When the (2-1-14) surface of CoSnTeO6 (P-31c) (ending in half a plane of O over half a plane of O and O) is calculated with r2SCAN+U, the filled surface states above valence top is 0.64 eV and the tensile surface stress averaged over directions is 1.0 N/m.
We ran DFT-r2SCAN on the (001) surface of Ba2ZnSi2O7 (C2/c) (ending in O over Ba and SiO) and found that its filled surface states above valence top is 0.81 eV, its empty surface states below conduction bottom is 0.28 eV and its tensile surface stress averaged over directions is 0.3 N/m.